## ZrTaV2Ge2 [P4mm], neutral Zr interstitial, 24-atom cell, from the pure elements
DFT-PBEsol results
defect formation energy: 7.83 eV